Task: estimate the PET-MAD-S 1.6 (machine-learned potential) result for NbRu3VW (P4mm) (+0.8% biaxial strain parallel to (001)).
Answer: energy difference ΔE with respect to the unstrained lattice 2.132 meV atom⁻¹ and mean in-plane normal stress in the tension-positive convention 2.830 GPa

Q: What does PET-OMAD-S (machine-learned potential) give for Au4Cu3In (I4/mmm) (uniaxially strained by +0.8% along [100])?
A: The energy difference ΔE with respect to the unstrained lattice is 0.141 meV atom⁻¹ and the uniaxial stress (tension positive) is 0.387 GPa.

Q: What does EAM (force field) give for Al5CoNiTi4 (Pm) ((010) plane strained biaxially by -3%, remaining dimensions unchanged) (remark: doubtful: it relaxed to a cell whose proportions differ from the given one's by over 8%)?
A: The energy difference ΔE with respect to the unstrained lattice is 14.80 meV atom⁻¹ and the mean in-plane normal stress in the tension-positive convention is -5.450 GPa.

Task: estimate the MACE-MPA-0 (machine-learned potential) result for Sc2TiO5 (Cmcm) (+2.4% biaxial strain in the (001) plane, other dimensions held).
Answer: energy difference ΔE with respect to the unstrained lattice 16.88 meV atom⁻¹ and mean in-plane normal stress in the tension-positive convention 8.229 GPa

Q: What does MEAM (force field) give for Mn3CoFe6Ni6 (I4mm) (+1.5% uniaxial strain along [001])?
A: The energy difference ΔE with respect to the unstrained lattice is 1.014 meV atom⁻¹ and the uniaxial stress (tension positive) is 1.907 GPa.

Q: What does PET-MAD-S 1.6 (machine-learned potential) give for CSi3Sn4 (Amm2) (+0.5% biaxial strain parallel to (001))?
A: The energy difference ΔE with respect to the unstrained lattice is 0.361 meV atom⁻¹ and the mean in-plane normal stress in the tension-positive convention is 0.475 GPa.

Q: What does PBEsol give for Al2As7Ga5InSb (Pm) (uniaxially strained by -1% along [001])?
A: The energy difference ΔE with respect to the unstrained lattice is 0.877 meV atom⁻¹ and the uniaxial stress (tension positive) is -1.114 GPa.

Q: What does PET-OMat-S (machine-learned potential) give for BrCl5Rb2Ti (I4mm) (uniaxially strained by +2.25% along [110])?
A: The energy difference ΔE with respect to the unstrained lattice is 0.470 meV atom⁻¹ and the uniaxial stress (tension positive) is 0.221 GPa.